First-principles data

MnC18N5H16O4 (P-1), +3% uniaxial strain along [001] | rVV10 (remark: doubtful) | mean electron mass 3.08 electron masses
AgAlCuNi (#47) | EAM (force field) (remark: doubtful: it relaxed to a cell whose proportions differ from the given one's by over 8%) | volume 14.6 Å³ per atom
YCo3 (R-3m), +2.4% uniaxial strain along [0001] | DFT (PBEsol) | lattice constant a 4.864 Å | lattice constant c 24.62 Å | density 7.871 g/cm³ | mean distance to the nearest neighbour 2.527 Å | shortest distance from Co to its first shell of neighbours 2.415 Å | longest distance from Co to its first shell of neighbours 2.541 Å [lab value: unstrained YCo3 (PuNi3 type, R-3m): a = 5.005, c = 24.27 Å]
Mg4O5Sn (#79) | DFT (r2SCAN) | volume 11.5 Å³ per atom
NbCoGe (Pnma) | AM05 | calculated band gap 0.00 eV
Au2S2Sr (#164) | DFT (PBEsol) | volume 22.0 Å³ per atom
lithium thioantimonite (#148), (0001) in-plane biaxial strain of -1% | DFT (r2SCAN) | hole mass (harmonic mean over directions) 0.796 m_e | energy relative to the unstrained cell 1.033 meV/atom | mean in-plane stress, positive in tension -0.722 GPa
C4MoNbSi2 (#156), P3m1 site ordering, fraction of unlike pairs = 10% | DFT (r2SCAN) | volume 11.9 Å³ per atom